[rev-vdW-DF2//r2SCAN+rVV10] H-terminated Si(001)-(2×1) under −1.5% biaxial strain, neutral Te atom on Si's site, 2.29 nm² surface cell (remark: r2SCAN+rVV10 missed its lab check): E(top layer) − E(layer 9) = -0.78 eV, E_seg, 9th → 2nd layer (negative if favorable) = -0.31 eV, energy of the atom in the third layer between the dimer rows relative to the ninth layer = 0.03 eV, E_seg(9→4), inter-row site, negative = favourable = -0.07 eV, ΔE(9→4) under a dimer row, negative when favorable = 0.21 eV, E_seg, 9th → 6th layer (negative if favorable) = 0.01 eV
[HSE06-D3(BJ)//r2SCAN+rVV10] diamond(001)-(2×1):H, neutral S atom on C's site, 1.01 nm² surface cell (remark: r2SCAN+rVV10 missed its lab check; a carrier lies partly on the slab's underside; its electronic state is in doubt): E(top layer) − E(layer 9) = -7.27 eV, energy of the atom in the third layer between the dimer rows relative to the ninth layer = -2.37 eV, E_seg(9→4), inter-row site, negative = favourable = -1.32 eV, ΔE(9→4) under a dimer row, negative when favorable = -0.11 eV, E_seg, 9th → 6th layer (negative if favorable) = -0.02 eV, E_seg (layer 9 → layer 1), with that site's H released as ½ H2(g), negative if favorable = -7.40 eV
[r2SCAN+rVV10] Br/Si(001)-(2×1), neutral N atom on Si's site, 2.36 nm² surface cell (remark: this method missed its lab check; includes a rearrangement of the surface; other bonds change too; the dopant has lost some of that site's bonds): E(top layer) − E(layer 9) = -0.77 eV